Computed values

When the tetragonal intermetallic FeAl(100) surface [P4/mmm] (terminated by Fe over Al) is calculated with r2SCAN, the work function φ is 4.2 eV. When a zinc vacancy in orthorhombic dysprosium zinc sulfide Dy2ZnS4 [Pnma] is calculated with r²SCAN with HSE06 band edges (remark: 4f levels left out), the transition level (3+/4+) above Ev is 0.15 eV, the transition level (3+/4+) below Ec is 3.17 eV, the triple donor level (2+/3+) above Ev is 0.19 eV, the triple donor level (2+/3+) below Ec is 3.13 eV, the transition level (-/2+) above Ev is 0.70 eV and the transition level (-/2+) below Ec is 2.62 eV. When the nitrogen–fluorine complex (N_{O}–F_{O}) in zircon-type HfSiO4 is calculated with PBE0, the Eb for (F_{O}-N_{O})••• from F_{O}• + N_{O}•• (isolated defects minus complex) is -0.51 eV, the Eb for (F_{O}-N_{O})•• from F_{O}• + N_{O}• (isolated defects minus complex) is -0.13 eV, the Eb for (F_{O}-N_{O})• from F_{O}• + N_{O}× (isolated defects minus complex) is 0.23 eV and the Eb for (F_{O}-N_{O})× from F_{O}• + N_{O}′ (isolated defects minus complex) is 0.70 eV. We ran r2SCAN on the Heusler Co2TiSn(111) surface [Fm-3m] (terminated by a half-occupied layer of Ti over Co) and found that its out-of-plane displacement of outer titanium atoms (positive away from the slab centre) is -0.24 Å.